Computed values

compound & space group & case & theory & result & experimental value \\
\hline
CdMgSTe & P3m1, no. 156 & +2% equibiaxial strain in (0001) & DFT-PBE & unit cell dimension a 4.471 angstrom; lattice parameter c 7.012 angstrom; density ρ 4.055 g cm⁻³; average nearest-neighbor distance 2.589 angstrom; d_min(S–first shell) 2.453 angstrom; maximum distance from S to its first-shell neighbors 2.672 angstrom & - \\
GeS & R3m, no. 160 & uniaxially strained by +1% along [0001] & DFT-PBEsol & unit cell dimension a 3.752 angstrom; density ρ 4.471 g cm⁻³; average nearest-neighbor distance 2.550 angstrom; d_min(Ge–first shell) 2.550 angstrom; mean lateral strain ε_lat -0.215 % & unstrained GeS (amorphous): density 3.31 g/cm³ \\
AlBFeO4 & Pnma, no. 62 & - & PBE+U & unit cell dimension a 10.28 angstrom; unit cell dimension b 5.795 angstrom; lattice parameter c 4.369 angstrom & - \\
WMo7N8 & P2/m & +2% uniaxial strain along [100] & DFT-PBE & unit cell dimension a 5.056 angstrom; unit cell dimension b 2.842 angstrom; lattice parameter c 11.39 angstrom; density ρ 9.812 g cm⁻³; average nearest-neighbor distance 2.169 angstrom; d_min(N–first shell) 2.151 angstrom & - \\
Mg3ZnSn2O8 & R-3m & +0.8% uniaxial strain along [0001] & DFT-PBEsol & unit cell dimension a 6.080 angstrom; lattice parameter c 14.95 angstrom; density ρ 5.241 g cm⁻³; average nearest-neighbor distance 2.010 angstrom; d_min(O–first shell) 1.978 angstrom; maximum distance from O to its first-shell neighbors 2.103 angstrom & - \\
Pb4S3SnTe2 & I4mm, no. 107 & - & DFT (LDA) & unit cell dimension a 4.301 angstrom; lattice parameter c 30.18 angstrom; density ρ 7.726 g cm⁻³; average nearest-neighbor distance 2.885 angstrom; d_min(Pb–first shell) 2.824 angstrom; maximum distance from Pb to its first-shell neighbors 3.385 angstrom & - \\
LiNaNbO6Ta & R3, no. 146 & - & DFT (LDA) & unit cell dimension a 5.271 angstrom; lattice parameter c 13.66 angstrom; density ρ 6.058 g cm⁻³; average nearest-neighbor distance 1.961 angstrom & - \\
HfN3TiZr & Imm2, no. 44 & - & DFT-PBE & unit cell dimension a 3.166 angstrom; unit cell dimension b 4.480 angstrom; lattice parameter c 9.500 angstrom; density ρ 8.863 g cm⁻³; average nearest-neighbor distance 2.211 angstrom; d_min(Zr–first shell) 2.240 angstrom & - \\
Al2N4ScY & R-3m, no. 166 & - & DFT-PBEsol & unit cell dimension a 3.103 angstrom; lattice parameter c 60.53 angstrom; density ρ 4.813 g cm⁻³; average nearest-neighbor distance 2.164 angstrom & - \\
Al3CuIrMo3 & P3m1, no. 156 & - & DFT-PBEsol & unit cell dimension a 4.245 angstrom; lattice parameter c 7.914 angstrom; density ρ 8.398 g cm⁻³; average nearest-neighbor distance 2.565 angstrom; d_min(Al–first shell) 2.491 angstrom; maximum distance from Al to its first-shell neighbors 3.136 angstrom & - \\
HfO4Zr & P21, no. 4 & - & DFT-PBE & unit cell dimension a 5.175 angstrom; unit cell dimension b 5.228 angstrom; lattice parameter c 5.365 angstrom; density ρ 7.747 g cm⁻³; average nearest-neighbor distance 2.091 angstrom; β (conventional cell) 99.66 ° & - \\
Co12NbTi3 & Cmmm, no. 65 & -1.5% equibiaxial strain in (010) & DFT-PBEsol & unit cell dimension a 6.967 angstrom; unit cell dimension b 10.11 angstrom; lattice parameter c 4.927 angstrom; density ρ 9.027 g cm⁻³; average nearest-neighbor distance 2.454 angstrom; d_min(Co–first shell) 2.446 angstrom & - \\